First-principles data

orthorhombic Si8Ti3V3W2 (Pmm2), Zr dopant on a W site (next to 6 Si, 2 Ti and 4 W), substitution level 1/4 by r2SCAN → D(E) averaged from about 0.4 eV below to about 0.4 eV above EF 0.521 states/eV per atom
VSn2S4Se2 (C2/m), sheet, 2 layers by r2SCAN+D3(BJ) → IP 6.23 eV
orthorhombic Ca2SnTe3 (Immm), (010) surface, d_slab = 9.5 Å by PET-OMat-S (machine-learned potential) → surface formation energy 0.26 J/m2
orthorhombic AgW7 (Cmmm), (100) surface, d_slab = 7.9 Å by vdW-DF3-opt2 → calculated bandgap energy 0.00 eV
tetragonal CaCu2GeS4 (I-42m), (100) surface, d_slab = 14.5 Å by r2SCAN → electron affinity (EA) 3.64 eV
CaAg4P2 (Cmmm), neutral P vacancy, 35-atom cell, from the pure elements by PBEsol → formation energy 0.84 eV
cubic Co3Si (Pm-3m), neutral vacancy on the Co sublattice, 32-atom simulation cell by PBEsol+DMFT → largest paramagnetic-state d-shell local moment at long times 0.647 Bohr magnetons, largest instantaneous d-shell magnetic moment 1.549 Bohr magnetons
rhombohedral Cd2Cu6Mg2PdPt (R3m) by PBEsol → V/N 14.7 Å^3/atom
monoclinic CCl8Sc5 (C2/m), N dopant on a Cl site (site 2 of 4), substitution level 1/16 by PET-OMAD-S (machine-learned potential) → substitution energy E_sub 1.34 eV
trigonal Co2Hf3NiSi3 (P3m1), neutral native Si interstitial, 36-atom simulation cell by r2SCAN → D(E) averaged from about 0.4 eV below to about 0.4 eV above EF 0.486 states/eV per atom
orthorhombic Al3IrSc4 (Pmmm) by r2SCAN-L → D(E) averaged from about 0.4 eV below to about 0.4 eV above EF 0.423 states/eV per atom
rhombohedral Cl6KRb2Ti (R-3) by PET-OMat-S (machine-learned potential) → formation energy -2.01 eV atom⁻¹
cubic Ca2HgSn (Fm-3m), (110) surface, d_slab = 16.0 Å by TASK → electron affinity (EA) 2.35 eV
tetragonal silicon disulfide (I-42d), Au dopant on a Si site, substitution level 1/8 by PBEsol → net magnetic moment of the simulation cell (spin only) 1 Bohr magnetons, highest spin moment of any atom 0.115 Bohr magnetons
tetragonal Cu4Ga4Sr (I4/m) by HSE06 → calculated bandgap energy 0.00 eV
tetragonal Pd2Rh (I4/mmm), Ru dopant on a Rh site, substitution level 1/9 by PBEsol → substitution energy E_sub 0.21 eV
monoclinic germania (GeO2) (C2/m), (001) surface, d_slab = 15.1 Å by MACE-MPA-0 (machine-learned potential) → surface formation energy 0.56 J/m2
orthorhombic KNaPdSe2 (Cmc2_1), (110) surface, d_slab = 14.3 Å by BEEF-vdW (remark: doubtful: it includes the strain energy of another functional's geometry) → surface formation energy 0.74 J/m2
rhombohedral ordered Sn0.6Ge0.1Si0.3 (R3m), neutral vacancy on the Sn sublattice (site 1 of 6), relative to the pure elements, supercell of 30 atoms by vdW-DF2 (remark: doubtful: it includes the strain energy of another functional's geometry) → formation energy 1.72 eV
ScHfZr2N4 (P2/m), neutral Sc vacancy, 32-atom cell, from the pure elements by r2SCAN+SOC (remark: doubtful: it includes the strain energy of another functional's geometry) → formation energy 3.64 eV
cubic Ir3Mn (Pm-3m), (111) surface, d_slab = 8.7 Å by WC → magnetic moment per atom 0.60 μB/atom
tetragonal Ni6SbSi (P4/mmm), Bi dopant on a Si site, substitution level 1/4 by r2SCAN → D(E) averaged from about 0.4 eV below to about 0.4 eV above EF 0.669 states/eV per atom
Hf2TlC (P63/mmc), (10-10) surface, 5.7 Å film by r2SCAN → D(E) averaged from about 0.2 eV below to about 0.2 eV above EF 0.711 states/eV per atom
cubic RhSbZn (F-43m), (110) surface, d_slab = 12.8 Å by HSE06 → electron work function 4.58 eV
hexagonal AlCoTi (P6_3/mmc) by PBEsol → elastic tensor component C33 302.7 GPa, elastic tensor component C44 39.87 GPa, Poisson's ratio νH in the Hill approximation 0.326, speed of sound (longitudinal, polycrystalline) 6.681 km s⁻¹, polycrystalline transverse sound velocity 3.395 km s⁻¹, Debye characteristic temperature from elastic data 478.2 K
orthorhombic Ba2In3Pd4Zn (C222), neutral vacancy on the Ba sublattice, relative to the pure elements, supercell of 30 atoms by PET-OMAD-S (machine-learned potential) → formation energy 2.85 eV
L12 PdCu3 (Pm-3m), Re substituting for Pd, 1 in 8 by r2SCAN → a 3.673 angstrom, average distance from the impurity site to the 12 nearest atoms 2.579 angstrom, ΔV/V (per-atom volumes) 0.086 %
Ga6As4PSb (P1) by SOGGA (remark: doubtful: it includes the strain energy of another functional's geometry) → formation energy -0.11 eV atom⁻¹
orthorhombic Ag3Ba2Sn5 (C222), La dopant on a Ba site, substitution level 1/6 by r2SCAN → substitution energy E_sub 0.53 eV
monoclinic Co2NbSi2Ti (Cm) by LDA (remark: doubtful: it includes the strain energy of another functional's geometry) → E_mix (ref. NbCoSi and TiCoSi, both R-3m) -8.087 meV/atom
orthorhombic Ag3Al4Ba2Sn (C222), Ge dopant on an Al site (site 3 of 3), substitution level 1/12 by HSE06 (remark: doubtful) → substitution energy E_sub -0.26 eV
tetragonal CuFeO (P4/nmm), (110) surface, d_slab = 8.0 Å by PBEsol (remark: not the ground state; doubtful: the cell, or its vacuum, may be too small for this result) → surface formation energy 0.86 J/m2